First-principles data

crystal	system	theory	remark	result
rutile TiO2 with 2 Ti replaced by Al and 1 oxygen vacancy in a supercell of 16 formula units	lowest arrangement found, stress-free, space group Fmm2, the ideal rutile cell's axes a ≤ b, single domain at 0 K and fixed strain	r2SCAN+rVV10 with PBEsol's Born charges and ε∞	this method missed its lab check; functionals disagree on whether it's polar; the cell is polar, so this may be a frozen ferroelectric's response; undoped rutile TiO2 comes out much too soft	permittivity between fields of ±1 MV/cm (along c) 218; polarization induced by 1 MV/cm (along c) 19.21 μC/cm²; energy density stored at 1 MV/cm (along c) 6.53 J/cm³
Al-substituted anatase TiO2 with 2 Al on the Ti sublattice and 1 vacancy on the O sublattice per 8 f.u.	lowest arrangement found, (001) film at +2% biaxial strain, space group P-1, the ideal anatase cell's axes a ≤ b, single domain at 0 K and fixed strain	r2SCAN+rVV10 with PBEsol's Born charges and ε∞	this method missed its lab check	permittivity between fields of ±1 MV/cm (normal to the film) 17.4; polarization induced by 1 MV/cm (normal to the film) 1.46 μC/cm²; energy density stored at 1 MV/cm (normal to the film) 0.73 J/cm³
perovskite phase of LaLuO3	+2% biaxially strained (001) film, P21/m structure, pseudo-cubic axes a ≤ b, single-domain fixed-strain response at 0 K	r2SCAN+rVV10 with PBEsol's Born charges and ε∞	not checked against measurements	permittivity between fields of ±1 MV/cm (normal to the film) 25.8; polarization induced by 1 MV/cm (normal to the film) 2.19 μC/cm²; energy density stored at 1 MV/cm (normal to the film) 1.10 J/cm³
Bi-substituted anatase TiO2 with 2 Bi on the Ti sublattice and 1 vacancy on the O sublattice per 12 f.u.	energetically most favorable arrangement found, stress-free cell (P1), referred to ideal anatase axes with a ≤ b, mechanically clamped single-domain response at 0 K	r2SCAN+rVV10 with PBEsol's Born charges and ε∞	this method missed its lab check; the anatase cell is partly reconstructed	permittivity between fields of ±1 MV/cm (along b) 29.2; polarization induced by 1 MV/cm (along b, in the stiffer sense) 2.46 μC/cm²; energy density stored at 1 MV/cm (along b, in the stiffer sense) 1.22 J/cm³; polarization induced by 1 MV/cm (along b, in the softer sense) 2.54 μC/cm²; energy density stored at 1 MV/cm (along b, in the softer sense) 1.28 J/cm³
Ga/F co-doped SrTiO3 perovskite (1 Ga replacing Ti and 1 F replacing O per 4 f.u.)	stress-free Pm cell, most stable ordering found, pseudocubic frame with a ≤ b ≤ c, single-domain state at 0 K, strain held fixed	GGA-PBEsol	the same calculation in r2SCAN+rVV10 missed its lab check; the cell is polar, so this may be a frozen ferroelectric's response; omits the quantum motion that keeps real SrTiO3 non-polar	permittivity between fields of ±1 MV/cm (along a) 78.3; polarization induced by 1 MV/cm (along a, in the stiffer sense) 6.69 μC/cm²; energy density stored at 1 MV/cm (along a, in the stiffer sense) 3.19 J/cm³; polarization induced by 1 MV/cm (along a, in the softer sense) 7.00 μC/cm²; energy density stored at 1 MV/cm (along a, in the softer sense) 3.38 J/cm³
perovskite-type SrTiO3 in which calcium replaces 4 of the strontium atoms in 8 formula units	one quasi-random cell, (110) film at 0% biaxial strain, space group Pm, pseudocubic axes a ≤ b, single domain at 0 K and fixed strain	r2SCAN+rVV10 with PBEsol's Born charges and ε∞	this method missed its lab check; the perovskite cell's tilts and polarity may come from its cation order; for one orientation of the dopants; the cell is polar, so this may be a frozen ferroelectric's response; omits the quantum motion that keeps real SrTiO3 non-polar	permittivity between fields of ±1 MV/cm (normal to the film) 120; polarization induced by 1 MV/cm (normal to the film, in the stiffer sense) 9.37 μC/cm²; energy density stored at 1 MV/cm (normal to the film, in the stiffer sense) 4.13 J/cm³
perovskite-type SrTiO3 in which zirconium replaces 6 of the titanium atoms in 8 formula units	single stress-free SQS, space group P21, pseudocubic axes a ≤ b ≤ c, single-domain response at 0 K and constant strain	DFT-LDA	not checked against measurements; the cell is polar, so this may be a frozen ferroelectric's response; omits the quantum motion that keeps real SrTiO3 non-polar	permittivity between fields of ±1 MV/cm (along a) 50.7; polarization induced by 1 MV/cm (along a) 4.40 μC/cm²; energy density stored at 1 MV/cm (along a) 2.19 J/cm³
perovskite SrZrO3	(111) film at 0% biaxial strain, space group Pnma, pseudocubic axes a ≤ b ≤ c, single domain at 0 K and fixed strain	DFT-LDA	not checked against measurements	permittivity between fields of ±1 MV/cm (normal to the film) 33.4; polarization induced by 1 MV/cm (normal to the film) 2.86 μC/cm²; energy density stored at 1 MV/cm (normal to the film) 1.44 J/cm³
coherent periodic TiO2/SnO2 multilayer in the anatase structure with (001)-oriented layers	1 and 1 cation planes in turn, stress-free, space group I-4m2, the ideal anatase cell's axes a ≤ b, single domain at 0 K and fixed strain	DFT-LDA	the same calculation in r2SCAN+rVV10 missed its lab check	permittivity between fields of ±1 MV/cm (normal to the layers) 13.3; polarization induced by 1 MV/cm (normal to the layers) 1.09 μC/cm²; energy density stored at 1 MV/cm (normal to the layers) 0.55 J/cm³
rutile TiO2 with 1 Ti replaced by Mg and 1 oxygen vacancy in a supercell of 8 formula units	most stable configuration found, fully relaxed cell, monoclinic Cm, parent rutile axes with a ≤ b, monodomain, constant strain, T = 0 K	DFT-LDA	the same calculation in r2SCAN+rVV10 missed its lab check; the cell is polar, so this may be a frozen ferroelectric's response; undoped rutile TiO2 comes out much too soft	permittivity between fields of ±1 MV/cm (along c) 82.2; polarization induced by 1 MV/cm (along c, in the stiffer sense) 7.15 μC/cm²; energy density stored at 1 MV/cm (along c, in the stiffer sense) 3.46 J/cm³; polarization induced by 1 MV/cm (along c, in the softer sense) 7.24 μC/cm²; energy density stored at 1 MV/cm (along c, in the softer sense) 3.53 J/cm³
Pb-substituted anatase TiO2 with 1 Pb on the Ti sublattice and 1 vacancy on the O sublattice per 12 f.u.	energetically most favorable arrangement found, stress-free cell (P1), referred to ideal anatase axes with a ≤ b, mechanically clamped single-domain response at 0 K	DFT-LDA	the same calculation in r2SCAN+rVV10 missed its lab check; the anatase cell is partly reconstructed	permittivity between fields of ±1 MV/cm (along b) 39.6; polarization induced by 1 MV/cm (along b, in the stiffer sense) 3.39 μC/cm²; energy density stored at 1 MV/cm (along b, in the stiffer sense) 1.69 J/cm³; polarization induced by 1 MV/cm (along b, in the softer sense) 3.45 μC/cm²; energy density stored at 1 MV/cm (along b, in the softer sense) 1.74 J/cm³
perovskite phase of LaErO3	monodomain Pnma crystal, T = 0 K, strain clamped at the stress-free state, pseudocubic axes with a ≤ b ≤ c	r2SCAN+rVV10 with PBEsol's Born charges and ε∞	not checked against measurements	permittivity between fields of ±1 MV/cm (along c) 42.9; polarization induced by 1 MV/cm (along c) 3.71 μC/cm²; energy density stored at 1 MV/cm (along c) 1.85 J/cm³
Ti-site co-substituted BaTiO3 perovskite (1 Y + 1 Ta, 8-f.u. cell)	clamped single-domain crystal at 0 K, lowest-energy atomic arrangement found, optimized at zero stress, space group Cm, referred to pseudocubic axes a ≤ b ≤ c	r2SCAN+rVV10 with PBEsol's Born charges and ε∞	this method missed its lab check; the cell is polar, so this may be a frozen ferroelectric's response	permittivity between fields of ±1 MV/cm (along b) 71.3; polarization induced by 1 MV/cm (along b, in the stiffer sense) 4.21 μC/cm²; energy density stored at 1 MV/cm (along b, in the stiffer sense) 1.94 J/cm³; polarization induced by 1 MV/cm (along b, in the softer sense) 8.25 μC/cm²; energy density stored at 1 MV/cm (along b, in the softer sense) 4.10 J/cm³
rutile TiO2	(110) film at +1% biaxial strain, space group Imma, the ideal rutile cell's axes a ≤ b, single domain at 0 K and fixed strain	r2SCAN+rVV10 with PBEsol's Born charges and ε∞	this method missed its lab check; its symmetry isn't settled; undoped rutile TiO2 comes out much too soft	permittivity between fields of ±1 MV/cm (normal to the film) 152; polarization induced by 1 MV/cm (normal to the film) 13.40 μC/cm²; energy density stored at 1 MV/cm (normal to the film) 6.21 J/cm³
perovskite-type SrTiO3 in which zirconium replaces 4 of the titanium atoms in 8 formula units	one quasi-random cell, stress-free, space group Cc, pseudocubic axes a ≤ b ≤ c, single domain at 0 K and fixed strain	DFT-LDA	the same calculation in r2SCAN+rVV10 missed its lab check; seems to include a switch that may be irreversible; the cell is polar, so this may be a frozen ferroelectric's response; omits the quantum motion that keeps real SrTiO3 non-polar	permittivity between fields of ±1 MV/cm (along a) 133; polarization induced by 1 MV/cm (along a, in the stiffer sense) 5.60 μC/cm²; energy density stored at 1 MV/cm (along a, in the stiffer sense) 2.66 J/cm³; polarization induced by 1 MV/cm (along a, in the softer sense) 17.68 μC/cm²; energy density stored at 1 MV/cm (along a, in the softer sense) 5.70 J/cm³
rutile-phase TiO2 doped substitutionally with 1 Al in place of Ti and interstitially with 1 H per 8 formula units	(110) film, +2% biaxial misfit strain, most stable of the configurations tested, P1 phase, ideal rutile frame with a ≤ b, mechanically clamped single domain at 0 K	r2SCAN+rVV10 with PBEsol's Born charges and ε∞	this method missed its lab check; the cell is polar, so this may be a frozen ferroelectric's response; undoped rutile TiO2 comes out much too soft	permittivity between fields of ±1 MV/cm (normal to the film) 91.3; polarization induced by 1 MV/cm (normal to the film, in the stiffer sense) 7.66 μC/cm²; energy density stored at 1 MV/cm (normal to the film, in the stiffer sense) 3.54 J/cm³
RP Ca2TiO4	stress-free, space group Pbca, the ideal Ruddlesden-Popper cell's axes a ≤ b, single domain at 0 K and fixed strain	r2SCAN+rVV10 with PBEsol's Born charges and ε∞	this method missed its lab check	permittivity between fields of ±1 MV/cm (along b) 70.3; polarization induced by 1 MV/cm (along b) 6.14 μC/cm²; energy density stored at 1 MV/cm (along b) 2.99 J/cm³
perovskite SrTiO3 with 2 In for Ti and 1 O vacancy in 4 formula units	lowest arrangement found, stress-free, space group Cm, pseudocubic axes a ≤ b ≤ c, single domain at 0 K and fixed strain	DFT-LDA	the same calculation in r2SCAN+rVV10 missed its lab check; omits the quantum motion that keeps real SrTiO3 non-polar	permittivity between fields of ±1 MV/cm (along a) 30.2; polarization induced by 1 MV/cm (along a) 2.59 μC/cm²; energy density stored at 1 MV/cm (along a) 1.30 J/cm³
rutile TiO2 with 1 Ge for Ti in 8 formula units	(110) film at +2% biaxial strain, space group Cm, the ideal rutile cell's axes a ≤ b, single domain at 0 K and fixed strain	DFT-LDA	the same calculation in r2SCAN+rVV10 missed its lab check; functionals disagree on whether it's polar; for one orientation of the dopants; the soft mode is very sensitive to the pseudopotentials; the cell is polar, so this may be a frozen ferroelectric's response; undoped rutile TiO2 comes out much too soft	permittivity between fields of ±1 MV/cm (normal to the film) 123; polarization induced by 1 MV/cm (normal to the film) 10.80 μC/cm²; energy density stored at 1 MV/cm (normal to the film) 4.91 J/cm³
perovskite SrTiO3 with 1 In for Ti and 1 F for O in 4 formula units	lowest arrangement found, stress-free, space group P1, pseudocubic axes a ≤ b ≤ c, single domain at 0 K and fixed strain	DFT-LDA	the same calculation in r2SCAN+rVV10 missed its lab check; the cell is polar, so this may be a frozen ferroelectric's response; omits the quantum motion that keeps real SrTiO3 non-polar	permittivity between fields of ±1 MV/cm (along a) 80.3; polarization induced by 1 MV/cm (along a, in the stiffer sense) 6.57 μC/cm²; energy density stored at 1 MV/cm (along a, in the stiffer sense) 3.08 J/cm³; polarization induced by 1 MV/cm (along a, in the softer sense) 7.48 μC/cm²; energy density stored at 1 MV/cm (along a, in the softer sense) 3.65 J/cm³
perovskite superlattice with SrTiO3 and CaZrO3 layered parallel to the (111) plane	1 and 1 cation planes in turn, stress-free, space group Pc, pseudocubic axes a ≤ b ≤ c, single domain at 0 K and fixed strain	GGA-PBEsol	the same calculation in r2SCAN+rVV10 missed its lab check; the cell is polar, so this may be a frozen ferroelectric's response; omits the quantum motion that keeps real SrTiO3 non-polar	permittivity between fields of ±1 MV/cm (normal to the layers) 63.4; polarization induced by 1 MV/cm (normal to the layers, in the stiffer sense) 5.31 μC/cm²; energy density stored at 1 MV/cm (normal to the layers, in the stiffer sense) 2.61 J/cm³; polarization induced by 1 MV/cm (normal to the layers, in the softer sense) 5.74 μC/cm²; energy density stored at 1 MV/cm (normal to the layers, in the softer sense) 2.88 J/cm³
(Y + Mo)-doped rutile TiO2 (8-f.u. cell, Ti sites substituted with 2 Y and 1 Mo)	lowest-energy configuration found, relaxed at zero stress, space group Imm2, ideal rutile axes a ≤ b, single domain, clamped, 0 K	r2SCAN+rVV10 with PBEsol's Born charges and ε∞	this method missed its lab check; the cell is polar, so this may be a frozen ferroelectric's response; undoped rutile TiO2 comes out much too soft	permittivity between fields of ±1 MV/cm (along b) 40.3; polarization induced by 1 MV/cm (along b, in the stiffer sense) 3.45 μC/cm²; energy density stored at 1 MV/cm (along b, in the stiffer sense) 1.70 J/cm³; polarization induced by 1 MV/cm (along b, in the softer sense) 3.50 μC/cm²; energy density stored at 1 MV/cm (along b, in the softer sense) 1.74 J/cm³
perovskite-type SrTiO3 in which hafnium replaces 1 of the titanium atoms in 4 formula units	single-domain (001) film strained to match SrMoO3, space group P1, pseudocubic frame with a ≤ b, at 0 K and constant strain	DFT-LDA	the same calculation in r2SCAN+rVV10 missed its lab check; for one orientation of the dopants; seems to include a switch that may be irreversible; the cell is polar, so this may be a frozen ferroelectric's response; omits the quantum motion that keeps real SrTiO3 non-polar	permittivity between fields of ±1 MV/cm (normal to the film) 189; polarization induced by 1 MV/cm (normal to the film, in the stiffer sense) 4.68 μC/cm²; energy density stored at 1 MV/cm (normal to the film, in the stiffer sense) 2.24 J/cm³
N-doped anatase TiO2 (2 N on O sites and 1 O vacancy per 8 formula units)	lowest-energy arrangement identified, zero stress, space group C2/m, ideal anatase setting with a ≤ b, monodomain, clamped (constant-strain) response at 0 K	r2SCAN+rVV10 with PBEsol's Born charges and ε∞	this method missed its lab check	permittivity between fields of ±1 MV/cm (along b) 59.5; polarization induced by 1 MV/cm (along b) 5.18 μC/cm²; energy density stored at 1 MV/cm (along b) 2.55 J/cm³
anatase TiO2 co-doped with 1 Sc substituting for Ti and 1 interstitial H per 8 formula units	minimum-energy arrangement among those tried, cell and ions relaxed to zero stress, Cm, a ≤ b along the undistorted anatase axes, single-domain state, fixed cell, 0 K	GGA-PBEsol	the same calculation in r2SCAN+rVV10 missed its lab check	permittivity between fields of ±1 MV/cm (along a) 58.6; polarization induced by 1 MV/cm (along a, in the stiffer sense) 5.02 μC/cm²; energy density stored at 1 MV/cm (along a, in the stiffer sense) 2.46 J/cm³; polarization induced by 1 MV/cm (along a, in the softer sense) 5.18 μC/cm²; energy density stored at 1 MV/cm (along a, in the softer sense) 2.57 J/cm³
rutile TiO2 with 1 N for O and 1 interstitial H in 16 formula units	lowest arrangement found, stress-free, space group Cm, the ideal rutile cell's axes a ≤ b, single domain at 0 K and fixed strain	r2SCAN+rVV10 with PBEsol's Born charges and ε∞	this method missed its lab check; the rutile cell can't hold a distortion that may lower it; the cell is polar, so this may be a frozen ferroelectric's response; undoped rutile TiO2 comes out much too soft	permittivity between fields of ±1 MV/cm (along c) 261; polarization induced by 1 MV/cm (along c) 22.99 μC/cm²; energy density stored at 1 MV/cm (along c) 10.75 J/cm³
anatase TiO2 with 1 Pb for Ti and 1 O vacancy in 8 formula units	lowest arrangement found, stress-free, space group Cm, the ideal anatase cell's axes a ≤ b, single domain at 0 K and fixed strain	GGA-PBEsol	the same calculation in r2SCAN+rVV10 missed its lab check; the anatase cell is partly reconstructed; the cell is polar, so this may be a frozen ferroelectric's response	permittivity between fields of ±1 MV/cm (along a) 41.3; polarization induced by 1 MV/cm (along a) 3.56 μC/cm²; energy density stored at 1 MV/cm (along a) 1.74 J/cm³
perovskite-type SrTiO3 in which cadmium replaces 1 of the strontium atoms in 8 formula units	stress-free, space group C2, pseudocubic axes a ≤ b ≤ c, single domain at 0 K and fixed strain	r2SCAN+rVV10 with PBEsol's Born charges and ε∞	this method missed its lab check; functionals disagree on whether it's polar; the cell is polar, so this may be a frozen ferroelectric's response; omits the quantum motion that keeps real SrTiO3 non-polar	permittivity between fields of ±1 MV/cm (along c) 207; polarization induced by 1 MV/cm (along c) 18.21 μC/cm²; energy density stored at 1 MV/cm (along c) 6.04 J/cm³
anatase TiO2 with 4 Hf for Ti in 8 formula units	one quasi-random cell, stress-free, space group P21, the ideal anatase cell's axes a ≤ b, single domain at 0 K and fixed strain	r2SCAN+rVV10 with PBEsol's Born charges and ε∞	this method missed its lab check; seems to include a switch that may be irreversible; the cell is polar, so this may be a frozen ferroelectric's response	permittivity between fields of ±1 MV/cm (along b) 82.9; polarization induced by 1 MV/cm (along b, in the stiffer sense) 3.52 μC/cm²; energy density stored at 1 MV/cm (along b, in the stiffer sense) 1.59 J/cm³; polarization induced by 1 MV/cm (along b, in the softer sense) 10.99 μC/cm²; energy density stored at 1 MV/cm (along b, in the softer sense) 2.25 J/cm³
rutile TiO2 with 2 Ti replaced by Al and 1 oxygen vacancy in a supercell of 8 formula units	RuO2-clamped (100) epitaxial film, most stable arrangement identified, space group P1, ideal rutile axis convention, fixed-strain monodomain values at 0 K	GGA-PBEsol	the same calculation in r2SCAN+rVV10 missed its lab check; functionals give different space groups; the cell is polar, so this may be a frozen ferroelectric's response; undoped rutile TiO2 comes out much too soft	permittivity between fields of ±1 MV/cm (normal to the film) 32.5; polarization induced by 1 MV/cm (normal to the film, in the stiffer sense) 2.75 μC/cm²; energy density stored at 1 MV/cm (normal to the film, in the stiffer sense) 1.37 J/cm³
rs-MgO (16-f.u. supercell, 1 Mg replaced with Sr)	stress-free, space group Im-3m, pseudocubic axes a ≤ b ≤ c, single domain at 0 K and fixed strain	r2SCAN+rVV10 with PBEsol's Born charges and ε∞	not checked against measurements; r2SCAN+rVV10 misses the rise in permittivity seen in real (Be,Mg)O films	permittivity between fields of ±1 MV/cm (along c) 12.2; polarization induced by 1 MV/cm (along c) 0.99 μC/cm²; energy density stored at 1 MV/cm (along c) 0.50 J/cm³
perovskite phase of CaTiO3	film orientation (110), biaxial strain -2%, space group Pnma (No. 62), pseudocubic frame with a ≤ b, single domain, temperature 0 K, constant strain	r2SCAN+rVV10 with PBEsol's Born charges and ε∞	this method missed its lab check; r2SCAN+rVV10 overestimates undoped CaTiO3's permittivity	permittivity between fields of ±1 MV/cm (normal to the film) 220; polarization induced by 1 MV/cm (normal to the film) 19.42 μC/cm²; energy density stored at 1 MV/cm (normal to the film) 6.55 J/cm³